Computed values

1. an O vacancy with added H and F near the interface of SiO2 on the polar faces of 4H-SiC, 0.9 Å into the amorphous SiO2 from interface 1, the Si face, (0001), of 4H-SiC against SiO2: HSE06 (remark: one site in one model; a metastable level; its depth differs with its charge; this method missed its lab check) thermodynamic charge-state transition energy (+1/0) measured from the valence band top of 4H-SiC 0.18 eV